DFT results

LDA gives hexagonal CdPbSe2 (space group #187) (remark: doubtful) a density of states within about 0.2 eV of the Fermi level of 0.192 states/eV per atom.